{"compound": "the reaction cyclo[CH(O)CHCHCHCHCH]* → C6H6* + O* on Rh(111)", "method": "r²SCAN+rVV10//rev-vdW-DF2", "remark": "the same calculation in rev-vdW-DF2 missed its lab check; the slab's lower magnetic state isn't used", "intrinsic activation energy of the surface step, from the adsorbed reactant [eV]": 0.70}
{"compound": "reaction Ru(acac)2(CO)2* → Ru(acac)2(CO)* + CO* on Ru(0001) precovered with 7.5 H per nm²", "system": "1.59 nm² cell, acac: acetylacetonate", "method": "r²SCAN+rVV10//rev-vdW-DF2", "remark": "the same calculation in rev-vdW-DF2 missed its lab check on clean surfaces' barriers", "intrinsic activation energy of the surface step, from the adsorbed reactant [eV]": 0.18, "transition-state energy relative to that on the clean surface, both referenced to the gas phase [eV]": 0.40}
{"compound": "*Ir(C2H4) → *Ir + *C2H4 on Ir(111)", "method": "r²SCAN+rVV10//rev-vdW-DF2", "remark": "the same calculation in rev-vdW-DF2 missed its lab check", "intrinsic activation energy of the surface step, from the adsorbed reactant [eV]": 1.11}
{"compound": "reaction Ti(CH3CH(CH3)O)N* → Ti(CH3CH(CH3)O)* + N* on N/Ti-terminated TiN(100)", "method": "r²SCAN+rVV10//rev-vdW-DF2", "remark": "the same calculation in rev-vdW-DF2 missed its lab check", "intrinsic activation energy of the surface step, from the adsorbed reactant [eV]": 3.47}
{"compound": "the reaction NiCp2* → Ni(cyclo[CCHCHCHCH])(Cp)* + H* on Ni-terminated δ-Ni2Si(100) (axes b < a < c)", "method": "optB88-vdW//rev-vdW-DF2", "remark": "the same calculation in rev-vdW-DF2 missed its lab check", "intrinsic activation energy of the surface step, from the adsorbed reactant [eV]": 1.02, "ETS relative to the gas-phase reactant [eV]": -0.66}
{"compound": "surface dissociation step CH3N* + * → CH2N* + H* on Al/Ni-terminated NiAl(110)", "method": "optB88-vdW//rev-vdW-DF2", "remark": "the same calculation in rev-vdW-DF2 missed its lab check", "intrinsic activation energy of the surface step, from the adsorbed reactant [eV]": 1.06}
{"compound": "dissociation step MoO2(HBr)(NH)(ad) → MoO2(NH)(ad) + HBr(ad) on β-Mo2N(001) with mixed Mo/N termination", "method": "optB88-vdW//rev-vdW-DF2", "remark": "the same calculation in rev-vdW-DF2 missed its lab check; only an estimate, as no saddle converged", "intrinsic activation energy of the surface step, from the adsorbed reactant [eV]": 0.54}
{"compound": "surface dissociation step CH3N(CH2)CH2CN(CH)CH3* + * → CH3N(CH)CH2CN(CH)CH3* + H* on Al/Co-terminated CoAl(110)", "method": "optB88-vdW//rev-vdW-DF2", "remark": "the same calculation in rev-vdW-DF2 missed its lab check", "intrinsic activation energy of the surface step, from the adsorbed reactant [eV]": 0.60}
{"compound": "W(CH3)5* dissociation to W(CH3)4* + CH3* on Si-terminated WSi2(112) (tetragonal phase)", "method": "r²SCAN+rVV10//rev-vdW-DF2", "remark": "the same calculation in rev-vdW-DF2 missed its lab check; further bonds break past the saddle; the top lies below the separated reactants or products", "intrinsic activation energy of the surface step, from the adsorbed reactant [eV]": -0.11}
{"compound": "HCO(ads) → CO(ads) + H(ads) on Si-terminated NbSi2(10-12)", "method": "rev-vdW-DF2", "remark": "this method missed its lab check; the surface itself rearranges", "intrinsic activation energy of the surface step, from the adsorbed reactant [eV]": 1.08}
{"compound": "the reaction Pt(PF3)* → Pt* + PF3* on Si-terminated PtSi(011) (axes b < a < c)", "method": "RPBE//rev-vdW-DF2", "remark": "the top lies below the separated reactants or products", "intrinsic activation energy of the surface step, from the adsorbed reactant [eV]": 1.90}
{"compound": "MoSi2(10-11) surface reaction SiH3* → SiH2* + H* (hexagonal crystal structure, Si-terminated slab)", "method": "rev-vdW-DF2", "remark": "this method missed its lab check", "intrinsic activation energy of the surface step, from the adsorbed reactant [eV]": 0.00}
{"compound": "SiH3Cl(ads) → SiH3(ads) + Cl(ads) on Si-terminated Mo3Si(110)", "method": "rev-vdW-DF2", "remark": "this method missed its lab check", "intrinsic activation energy of the surface step, from the adsorbed reactant [eV]": 0.22, "ETS relative to the gas-phase reactant [eV]": -1.36}
{"compound": "surface reaction (CH3)2NNH2_ads → CH3N(CH2)NH2_ads + H_ads on single-crystal W(110)", "method": "optB88-vdW//rev-vdW-DF2", "remark": "the same calculation in rev-vdW-DF2 missed its lab check", "intrinsic activation energy of the surface step, from the adsorbed reactant [eV]": 0.57, "ETS relative to the gas-phase reactant [eV]": -1.31}
{"compound": "surface dissociation step CH3CHCH* + * → CH3CCH* + H* on Co/Si-terminated CoSi2(110)", "method": "optB88-vdW//rev-vdW-DF2", "remark": "the same calculation in rev-vdW-DF2 missed its lab check", "intrinsic activation energy of the surface step, from the adsorbed reactant [eV]": 0.85}
{"compound": "AlHF(ads) → AlH(ads) + F(ads) on Al-terminated Al3Ti(110)", "method": "optB88-vdW//rev-vdW-DF2", "remark": "the same calculation in rev-vdW-DF2 missed its lab check", "intrinsic activation energy of the surface step, from the adsorbed reactant [eV]": 0.53}